First-principles data

Crystal & Space group & System & Theory & Result \\
\hline
LiCd3Ti4Al4Ga4 & Fmm2 & - & MACE-MPA-0 (machine-learned potential) & E$_{form}$ -0.25 eV/atom \\
Ti$_{3}$Ag$_{2}$Al & P4/mmm & - & r2SCAN+rVV10 & spin polarization near the Fermi level 10.84 %; largest atomic spin magnetic moment 0.893 μ_B \\
LaCoPoO6 & P312 & (11-20) surface, 10.4 Å film & optPBE-vdW & CBM depth below vacuum 5.66 eV \\
SrHgSn & Cmc2$_{1}$ & neutral Hg vacancy defect, 24 atoms per supercell & PBEsol & DOS within ~0.4 eV of E$_{F}$ 0.320 states/eV per atom \\